{"compound": "TaPt₂Be", "space_group": "P4/mmm, No. 123", "method": "DFT (r2SCAN)", "formation energy from the elements [eV/atom]": -0.8}
{"compound": "P63/mmc Tl(0001) on P63/mmc BN(0001)", "method": "r2SCAN+rVV10", "remark": "this method failed a lab check: work of separation", "work of separation [J m-2]": 0.303}
{"compound": "Ca3ZnZr2Ti2O12", "space_group": "P42/n", "method": "DFT (r2SCAN)", "volume per atom [Å³/atom]": 12}
{"compound": "R-3m RbLaO₂(10-14) on a P6₃mc gallium nitride (11-20) substrate", "method": "r2SCAN+rVV10 with HSE06 band edges", "valence band discontinuity ΔEv (positive if higher in the film) [eV]": -1.07, "conduction band discontinuity ΔEc (positive if higher in the film) [eV]": 0.474}
{"compound": "Fm-3m calcium fluoride (111) on an I4₁/amd yttrium phosphate (100) substrate", "method": "r2SCAN+rVV10 with HSE06 band edges", "valence band discontinuity ΔEv (positive if higher in the film) [eV]": -1.18, "conduction band discontinuity ΔEc (positive if higher in the film) [eV]": 0.439}
{"compound": "Fm-3m NaF(100) on P63/mmc BN(0001)", "method": "r2SCAN+rVV10", "work of separation [J m-2]": 0.289, "d_min (film–substrate) [Å]": 2.99, "interface dipole (ID) [eV]": -0.292}
{"compound": "P63/mmc Ti2GaC(0001) on P42/mnm GeO2(101)", "method": "r2SCAN+rVV10", "remark": "this method failed a lab check: work of separation", "work of separation [J m-2]": 6.07}
{"compound": "In₀.₄₃₇₅Al₀.₅₆₂₅P/germanium heterojunction, pseudomorphic on Ge(110)", "method": "HSE06+SOC", "valence band discontinuity ΔEv (positive if higher in the first layer) [eV]": -1.38, "calculated bandgap of the first layer [eV]": 2.20, "calculated bandgap of the second layer [eV]": 0.716}
{"compound": "Fm-3m sodium chloride (100)/P6₃/mmc tungsten disulfide (0001)", "method": "r2SCAN+rVV10", "work of separation [J m-2]": 0.244, "d_min (film–substrate) [Å]": 3.47, "interface dipole (ID) [eV]": -0.0698}
{"compound": "R-3 ZnPdF6(01-12) on P3221 SiO2(10-10)", "method": "r2SCAN+rVV10", "d_min (film–substrate) [Å]": 1.60}
{"compound": "MnFe5RhPt", "space_group": "P4mm", "method": "DFT (r2SCAN)", "crystallographic density Dx [g/cm3]": 10.12, "ΔE vs. competing phases [meV atom⁻¹]": 53, "E_coh [eV/atom]": 4.93, "electronic density of states at the Fermi level N(EF) [per eV per atom]": 0.39}
{"compound": "Zr₂TaNb₂Al₁₅", "space_group": "I4/mmm, No. 139", "method": "DFT (r2SCAN)", "G [GPa]": 103, "E-modulus [GPa]": 242}
{"compound": "Pm-3m YbHg(111) on F-43m AlSb(111)A, fit 3", "method": "r2SCAN+rVV10 with HSE06 band edges", "remark": "this method failed a lab check: a barrier's change between two metals on one substrate", "electron Schottky barrier [eV]": 1.07, "hole Schottky barrier [eV]": 0.489}
{"compound": "P42/mnm MnF2(100) on P4mm BaTiO3(110)", "method": "r2SCAN+rVV10", "work of separation [J m-2]": 1.52, "d_min (film–substrate) [Å]": 1.89, "interface dipole (ID) [eV]": 0.729}
{"compound": "WSSe on PtTeSe", "method": "HSE06 with r2SCAN's spin-orbit shift", "calculated bandgap of the bottom layer [eV]": 1.13, "calculated bandgap of the top layer [eV]": 1.90}
{"compound": "ErTaIr₆(113)", "space_group": "P4/mmm, No. 123", "method": "DFT (r2SCAN)", "specific surface energy [J m-2]": 2.6}